[r2SCAN+U+rVV10] Cl₆K₂NbV (C2/m): net moment = 0.00 μB/atom